Calculated properties

| compound | case | functional | remark | result |
|---|---|---|---|---|
| AlHCl2 on the (0001) surface of ruthenium | - | rev-vdW-DF2 | this method missed its lab check | adsorption energy (negative if bound) -2.93 eV; formation energy (against Al(s), HCl(g) and H2(g)) -4.60 eV |
| hydroxylated wurtzite ZnO(10-10) with 3.0 terminal OH, 3.0 bridging OH and 3.0 H2O per nm², with CF4 adsorbed | coverage 0.75 per nm², intact | rev-vdW-DF2//r2SCAN+rVV10 | not checked against measurements | adsorption energy (negative if bound) -0.20 eV |
| H2 on the (211) surface of rhodium | - | optB88-vdW//rev-vdW-DF2 | the same calculation in rev-vdW-DF2 missed its lab check | adsorption energy (negative if bound) -0.52 eV |
| atomic O adsorbed on bare cubic TaN(100), distorted | coverage 0.65 per nm² | rev-vdW-DF2 | the same calculation in r2SCAN+rVV10 missed its lab check; distant slab atoms move, so it may depend on the cell's size; the thin slab distorts; the surface is metastable, as it has a lower form; a bond of the surface opens | adsorption energy (negative if bound) -6.86 eV; adsorption energy (against half a free O2 molecule) -3.78 eV |
| WO2Cl2 adsorbed on hydroxylated α-cristobalite SiO2(101) with 4.9 single Si–OH groups per nm² | coverage 0.61 per nm², intact | RPBE-D3//r2SCAN+rVV10 | the same calculation in r2SCAN+rVV10 missed its lab check | adsorption energy (negative if bound) -0.68 eV |
| ZrCl4 adsorption on NH2- and H-covered Si(100)-2×1, one NH2 and one H per dimer, all NH2 on the same side of the row | coverage 0.85 per nm², intact | RPBE-D3//r2SCAN+rVV10 | not checked against measurements | adsorption energy (negative if bound) -1.54 eV |
| H2O adsorbed on hydroxylated α-Al2O3(0001), with 5.1 terminal OH and 5.1 bridging OH per nm² | coverage 0.73 per nm², intact | HSE06-D3//r2SCAN+rVV10 | not checked against measurements | adsorption energy (negative if bound) -0.97 eV |
| RuCp2 adsorbed on Ge(100)-(2×1), with one OH and one H on each dimer, and every OH on the same side of the row | coverage 0.78 per nm², intact | ωB97M-V//r2SCAN+rVV10 | not checked against measurements | adsorption energy (negative if bound) -0.71 eV |
| C2H2 adsorbate on dimerized Si0.5Ge0.5(100), 2×1 reconstruction, every dimer atom carrying exactly one H | coverage 0.82 per nm², intact | HSE06-D3//r2SCAN+rVV10 | not checked against measurements; one random arrangement of the alloy; at best metastable, as a reacted form is lower in r2SCAN+rVV10 | adsorption energy (negative if bound) -0.21 eV |
| N2O adsorbed on fluorinated bixbyite In2O3(111) with 10.1 F per nm² | coverage 0.56 per nm², intact | r2SCAN+rVV10 | not checked against measurements; one of several forms of this termination | adsorption energy (negative if bound) -0.55 eV |
| C2H6 adsorbed on AlN(0001), with NH2 on three in four of the top Al atoms and NH3 on the rest | coverage 1.00 per nm², intact | r2SCAN+rVV10 | not checked against measurements; the slab has an unscreened polarization field | adsorption energy (negative if bound) -0.21 eV |
| H2 adsorbed on Si-terminated MnP-type RhSi(011) (axes b < a < c) | - | rev-vdW-DF2 | this method missed its lab check | adsorption energy (negative if bound) -0.05 eV |